According to DFT-r2SCAN, trigonal Cs3NdSb2O6 (#164) has an average electron effective mass of 1.60 m₀. At the r²SCAN+U level, Li3Sr2MoO6 (C2/m) shows an average electron effective mass of 28.00 m₀. According to r²SCAN+rVV10, cubic Rb3KCl4 (#221) has an average electron effective mass of 0.44 m₀. According to r²SCAN+U, orthorhombic CrNbO4 (#60) has an average electron effective mass of 3.20 m₀.